Q: What does LAK ΔSCF on r2SCAN geometries give for an O atom (bonded to 2 Zr at 2.14 to 2.18 Å and 2 Hf at 2.18 to 2.19 Å; 2.8 Å from the defect's centre; 4.3 Å into the orthorhombic Hf0.5Zr0.5O2 from the electrode's outer plane that the polarization points towards) at an O vacancy (1.5 Å outside the electrode's outer plane that the polarization points towards) in a stack of orthorhombic Hf0.5Zr0.5O2 thin film between (111)-oriented TiN electrodes, with 5.6 additional oxygen atoms per square nanometer (remark: atoms' shifts narrowly missed their lab check; one small model of the interface; the oxide has a head-to-head domain wall; includes a wider rearrangement of the stack; atoms move off their sites; the shift's zero is unsure by a few tenths of an eV)?
A: The O 1s core-level binding energy shift, referenced to the mean line 3 to 5.5 Å from the metal in orthorhombic Hf0.5Zr0.5O2 without the defect is -0.08 eV.

Task: estimate the r2SCAN ΔSCF result for a Zr dopant on a La site adjacent to an interstitial H atom (Zr_La–H_i) in hexagonal La2O3 (charge 0, on the O site with 4 La at 2.37 to 2.45 Å, atom: O with 1 Zr at 2.20 Å and 5 La at 2.62 to 3.24 Å, 2.2 Å from the defect) (remark: such values missed their lab check).
Answer: O 1s XPS chemical shift vs. the equivalent site in the defect-free crystal 0.44 eV, O 1s BE shift referenced to the mean over O sites in the pristine host 0.18 eV, initial-state O 1s binding-energy shift with respect to the corresponding site in the pristine crystal 0.34 eV and final-state contribution to the O 1s core-level shift relative to the same site in the perfect crystal 0.10 eV

Q: What does r2SCAN ΔSCF give for a hydroxyl's O at interstitial H (charge +1) in InGaZnO4 with an amorphous structure (remark: a learned potential made the glass; without the cell's charged background, about 0.2 eV higher per unit of positive charge; some sites aren't minima in HSE06; some sites include a lasting rearrangement of the glass)?
A: The mean O 1s core-level binding-energy shift over 66 sites (relative to the O mean in the defect-free film) is 1.40 eV, the ΔBE(O 1s) relative to the O mean in the defect-free film (min of 66 sites) is 0.44 eV, the O 1s binding energy minus its mean over O atoms in the defect-free film, highest of 66 sites is 2.35 eV and the O 1s ⟨ΔEb⟩ over the 4 sites with bonds to 2 In (zero at the mean O binding energy of the film without defects) is 0.68 eV.

Task: estimate the PBEsol ΔSCF on r2SCAN geometries result for Ge on Y's site next to a vacancy of Y in cubic Y2O3 in Ia-3 (charge -2, on the Y site with 6 O at 2.28 Å and the Y site with 6 O at 2.25 to 2.33 Å, atom: O with 3 Y at 2.13 to 2.24 Å, 2.6 Å from the defect) (remark: such values missed their lab check).
Answer: EB(O 1s) − EB(O 1s, perfect crystal) -1.20 eV

Q: What does HSE06 ΔSCF on r2SCAN geometries give for an O atom (neighbours Ga at 1.84 Å (which has 4 O), Ga at 1.86 Å (5 O), In at 2.05 Å (6 O); 3.53 Å from the defect) at an O vacancy with one H 4.3 Å away (charge -1; as H on metal; the missing O was bonded to 2 In and 1 Ga; the metals nearest to the vacant site are In at 1.8 Å, In at 2.0 Å, In at 2.2 Å, In at 2.3 Å and In at 3.8 Å) in amorphous oxide of In and Ga in the atomic ratio 2:1 (remark: not checked against measurements; a learned potential made the glass; it may ionize in a larger cell; metals trap two of the electrons, and in HSE06 such forms are almost never as stable as charge +1; without the cell's charged background, about 0.2 eV higher per unit of positive charge)?
A: The O 1s core-level binding energy shift relative to the O average in the defect-free film is -0.50 eV.

Task: estimate the r2SCAN ΔSCF on HSE06 geometries result for an O atom (bonded to 2 Ga at 1.90 to 1.94 Å, 1 In at 2.17 Å and 1 Zn at 2.28 Å; 2.9 Å from the defect's centre; 1.7 Å into the amorphous InGaZnO4 from the interface) at an O vacancy with added N (charge -1; 2.2 Å into the amorphous InGaZnO4 from the interface) in a stack of a-SiO2/a-InGaZnO4 stack (model 2) (remark: atoms' shifts narrowly missed their lab check; one small model of the interface; includes a wider rearrangement of the stack).
Answer: O 1s core-level shift relative to the same atom in the defect-free structure -0.66 eV

Task: estimate the HSE06 ΔSCF on r2SCAN geometries result for an O atom (neighbours Zn at 1.94 Å (which has 4 O), Zn at 1.95 Å (4 O), In at 2.15 Å (4 O), In at 2.46 Å (6 O); 2.62 Å from the defect) at an O vacancy holding one H (charge -1; as H on metal; the missing O was bonded to 1 In, 1 Ga and 1 Zn; nearest metals Zn at 1.9 Å, Ga at 1.9 Å, In at 2.2 Å, Ga at 3.2 Å and In at 3.7 Å) in amorphous oxide with a metal composition of In:Ga:Zn = 3:2:1 (remark: not checked against measurements; a learned potential made the glass; metals trap two of the electrons, and in HSE06 such forms are almost never as stable as charge +1; without the cell's charged background, about 0.2 eV higher per unit of positive charge).
Answer: O 1s core-level binding energy shift relative to the O average in the defect-free film -0.89 eV

Q: What does PBEsol ΔSCF on r2SCAN geometries give for a Ba dopant on a Hf site adjacent to a Si dopant on a Hf site (Ba_Hf–Si_Hf) in baddeleyite-type HfO2 (charge -2, atom: O with 1 Si at 1.65 Å, 1 Hf at 2.17 Å and 1 Ba at 2.48 Å, 1.6 Å from the defect) (remark: such values missed their lab check)?
A: The O 1s XPS chemical shift vs. the equivalent site in the defect-free crystal is -0.61 eV and the O 1s BE shift referenced to the mean over O sites in the pristine host is -0.85 eV.

Q: What does r2SCAN ΔSCF on r2SCAN+rVV10 geometries give for an O atom (in CH2O2; bonded to H and C) of reacted HCOOH (inserted into a surface Si-Si bond) on Si(100)-2×1 surface saturated with H–Si–Si–NH2 dimers, all oriented the same way within a row (at a coverage of 0.85/nm²) (remark: not checked against measurements; other products may be lower)?
A: The O 1s BE shift (ref. O bound to H and C in HCOOH gas) is -3.94 eV, the O 1s initial-state CLS relative to the O bonded to H and C in the free HCOOH molecule is -1.35 eV and the final-state (screening) part of the O 1s shift relative to O bonded to H and C in gaseous HCOOH is -2.59 eV.

Task: estimate the PBEsol ΔSCF on r2SCAN+rVV10 geometries result for an O atom (in C4H13HfO4; bonded to H, C and Hf) of reacted Hf(OMe)4 (turned into C4H13HfO4 (with H from the slab, on O)) on amorphous SiO2 terminated with 2.1 OSiMe3 and 2.1 OH per nm² (at a coverage of 0.69/nm²) (remark: not checked against measurements; one small patch, and a learned potential made the glass; the surface is metastable, as it has a lower form; other products may be lower).
Answer: EB(O 1s) − EB(O 1s of O bonded to C and Hf in Hf(OMe)4 gas) 1.40 eV

Task: estimate the HSE06 ΔSCF result for an O atom (bonded to 1 Si at 1.59 Å and 1 Hf at 1.96 Å with an angle of 154°; 3.2 Å from the defect's centre; 1.5 Å into the amorphous SiO2 from the interface) at an O vacancy with added 2 H (charge 0; 1.2 Å into the monoclinic HfO2 from the interface) in a stack of interface model of monoclinic HfO2(001) on a-SiO2 (remark: atoms' shifts narrowly missed their lab check; one small model of the interface).
Answer: O 1s core-level shift relative to the same atom in the defect-free structure 0.11 eV

Task: estimate the HSE06 ΔSCF on r2SCAN geometries result for an O atom (of a hydroxyl; neighbours In at 2.17 Å (which has 5 O), In at 2.33 Å (6 O), In at 2.43 Å (5 O); H at 0.995 Å; 1.0 Å from the defect) at interstitial H (charge -1; as a hydroxyl; nearest metals In at 2.5 Å, In at 2.6 Å, In at 2.8 Å, In at 2.8 Å and In at 3.0 Å) in In2O3 with an amorphous structure (remark: a learned potential made the glass; it may ionize in a larger cell; metals trap two of the electrons, and in HSE06 such forms are almost never as stable as charge +1; includes a lasting rearrangement of the glass; without the cell's charged background, about 0.2 eV higher per unit of positive charge).
Answer: O 1s core-level binding energy shift relative to the O average in the defect-free film 0.96 eV

Q: What does r2SCAN ΔSCF on HSE06 geometries give for an O atom (bonded to 1 H at 0.96 Å, 1 Zn at 1.96 Å and 2 In at 2.20 to 2.36 Å; bonded to the added H; 3.1 Å into the amorphous InGaZnO4 from the interface) at an O vacancy with added H (charge +3; 2.1 Å into the amorphous InGaZnO4 from the interface) in a stack of amorphous Al2O3 film on amorphous InGaZnO4 (remark: atoms' shifts narrowly missed their lab check; one small model of the interface; includes a wider rearrangement of the stack; an unsure alignment; atoms move off their sites; the passivant doesn't stay bonded at the defect)?
A: The O 1s core-electron binding energy shift (ΔCEBE), zeroed at the interior average of the amorphous InGaZnO4 film without the defect is 2.55 eV.

Task: estimate the LAK ΔSCF on r2SCAN geometries result for an O atom (of a hydroxyl; neighbours Ga at 1.91 Å (which has 4 O), Zn at 2.19 Å (4 O), In at 2.37 Å (6 O); H at 0.989 Å; 0.99 Å from the defect) at interstitial H (charge +1; as a hydroxyl; nearest metals Ga at 2.3 Å, Zn at 2.3 Å, Ga at 2.4 Å, Ga at 2.5 Å and In at 2.8 Å) in amorphous oxide with a metal composition of In:Ga:Zn = 1:4:1 (remark: a learned potential made the glass; without the cell's charged background, about 0.2 eV higher per unit of positive charge).
Answer: O 1s core-level binding energy shift relative to the O average in the defect-free film 1.57 eV

Q: What does LAK ΔSCF on r2SCAN geometries give for an O atom (neighbours In at 2.02 Å (which has 5 O), In at 2.05 Å (5 O), Zn at 2.09 Å (5 O), Zn at 2.33 Å (5 O); 2.54 Å from the defect) at an O vacancy (charge +2; the missing O was bonded to 3 In and 1 Zn; nearest metals Zn at 1.8 Å, In at 2.5 Å, In at 2.7 Å, In at 2.7 Å and Zn at 3.0 Å) in amorphous oxide of In and Zn in the atomic ratio 1:1 (remark: not checked against measurements; a learned potential made the glass; includes a lasting rearrangement of the glass; without the cell's charged background, about 0.2 eV higher per unit of positive charge)?
A: The O 1s core-level binding energy shift relative to the O average in the defect-free film is -0.51 eV.

Q: What does r2SCAN ΔSCF on HSE06 geometries give for an O atom (bonded to 4 Al at 1.86 to 1.95 Å; 5.0 Å from the defect's centre; 5.2 Å into the amorphous Al2O3 from the interface) at an O vacancy (charge +2; 1.9 Å into the amorphous Al2O3 from the interface) in a stack of In2O3(001) (bixbyite, Ia-3) with an amorphous Al2O3 overlayer (remark: atoms' shifts narrowly missed their lab check; one small model of the interface; includes a wider rearrangement of the stack; includes this model's interface dipole)?
A: The core-level O 1s binding-energy shift (relative to the mean line inside the bixbyite In2O3 without the defect) is 2.24 eV.